{"formula": "K3Cr(AsO4)2", "sg": "P-3m1", "xc": "r2SCAN+U", "average Bader charge of K [e]": 0.86, "average Bader charge of Cr [e]": 2.00, "average Bader charge of As [e]": 2.82, "average Bader charge of O [e]": -1.28}